Computed values

## CdSiCS (space group P3m1)
GW (G0W0@PBEsol) results
computed band gap: 1.45 eV

## In2GaAs3 (space group #44), (001) in-plane biaxial strain of +2%
PBE0 results
remark: doubtful: the step to a band edge, which was taken from another method's bands, may not hold here
computed band gap: 0.62 eV

## CoNiIn (space group #156), (0001) in-plane biaxial strain of +2%
DFT (LDA) results
computed band gap: 0.00 eV

## In2SeS, ultrathin sheet, biaxially strained in plane by +0.5%
HSE06@PBE results
computed band gap: 2.18 eV